Simulation summary

CsRuTeO6 (Imma) | r²SCAN | energy above hull: 0.0 meV/atom | cohesive energy: 4.24 eV/atom | density: 5.77 g/cm³ | formation energy with spin-orbit coupling: -1.311 eV/atom